Calculated properties

BeZn$_{3}$Al$_{4}$Sb$_{4}$Te$_{4}$ (Pm), wavelength: 248 by HSE -> real part of the complex refractive index at 248 nm from HSE06 bands 3.05, birefringence Δn (λ = 248 nm, HSE06 bands) 0.108
PtGa$_{2}$GeS$_{4}$ (P1) by r²SCAN -> calculated density 5.75 g/cc, formation energy with respect to competing phases 92 meV per atom, E$_{coh}$ 4.05 eV per atom
AgGa$_{2}$AsS$_{2}$ (P$\bar{4}$m2) by HSEsol -> volume per atom 21.5 Å³ per atom
YGe2Si (Cmcm) by r2SCAN+rVV10 -> magnetic moment 0.00 μ_B/atom
Sc$_{3}$CoRu$_{3}$In (10$\bar{1}$1) (R$\bar{3}$m) by r²SCAN -> surface energy per unit area 1.87 J m⁻²
Hf$_{4}$CN$_{3}$ (P3m1) by GGA-PBEsol -> shear elastic modulus 185 GPa, modulus of elasticity in tension 452 GPa
Fe$_{2}$CrTi$_{2}$O$_{8}$ (Pc) by r2SCAN+U (remark: the magnetic order is undecided) -> largest atom-resolved magnetic moment 3.80 μB, μ$_{0M}$ 0.26 T, ferromagnetic stabilization energy relative to the lowest competing magnetic order -82 meV per magnetic atom
tetragonal ordered Hg0.5Zn0.5BeTe2 (P-4m2, #115) by r2SCAN+rVV10 -> calculated smallest direct gap 1.71 eV